Simulation summary

HSE06 ΔSCF on r²SCAN+rVV10 geometries gives a Hf atom (in Cl3Hf; bonded to 3 Cl, and to 3 O of the surface) of the adsorbed product of the step O-H* + HfCl4 → O-HfCl3* + HCl on hydroxylated (001) face of monoclinic-phase HfO₂ bearing 7.6 bridging OH groups per square nanometer (surface concentration Γ = 0.95 nm⁻²) (remark: not checked against measurements; the product may have lower forms; less sure for a transition metal in a compound) an E_B(Hf 4f7/2) − E_B(Hf 4f7/2 of Hf bonded to 4 Cl in gas-phase HfCl₄) of -2.32 eV.
PBEsol ΔSCF on r²SCAN+rVV10 geometries predicts that a Hf atom (in C6H20GeHfN3O3; bonded to 3 N and O, and to O of the surface) of the adsorbed product of the step Ge-O-H* + Hf(NMe2)4 → Ge-O-Hf(NMe2)3* + HNMe2 (earlier: GeCl4 binds at O-H and loses Cl as HCl, then H2O replaces the grafted group's Cl with OH, releasing HCl (three times)) on α-cristobalite SiO2(101) with 4.9 single silanols per nm² (coverage 0.61 per nm²) (remark: not checked against measurements; the product may have lower forms; less sure for a transition metal in a compound) has a Hf 4f7/2 chemical shift ΔE_B relative to Hf with 4 N nearest neighbours in Hf(NMe2)4 vapour of 0.58 eV.